First-principles data

1. substrate-free Hf<sub>0.5</sub>Zr<sub>0.5</sub>O<sub>2</sub> film with a thickness of 8 cation layers, cut parallel to the (011) plane of the polar Pca21 crystal, polar axis: c, ordering: alternate Hf and Zr planes, adsorbates per 37 Å²: 1 NH<sub>2</sub>⁻ on positive face, 1 H⁺ on negative face: r2SCAN+rVV10 (remark: not checked against measurements) vertical distance from cation layer 7 to cation layer 8, counted from the surface with positive bound charge 1.609 Å
2. substrate-free ZrO<sub>2</sub> film with a thickness of 8 cation layers, cut parallel to the (011) plane of the polar Pca21 crystal, polar axis ∥ c, double-sided HCl adsorption at 3 per 38 Å² per face: r2SCAN+rVV10 (remark: not checked against measurements; it may have no barrier to the lower form; only metastable) vertical distance from cation layer 7 to cation layer 8, counted from the surface with positive bound charge 1.597 Å
3. substrate-free HfO<sub>2</sub> film with a thickness of 8 cation layers, cut parallel to the (101) plane of the polar Pca21 crystal, c as polar axis, positive polar surface functionalized with OH⁻ and negative one with H⁺, areal density 1 per 36 Å² each: r2SCAN+rVV10 (remark: not checked against measurements) vertical distance from cation layer 7 to cation layer 8, counted from the surface with positive bound charge 1.615 Å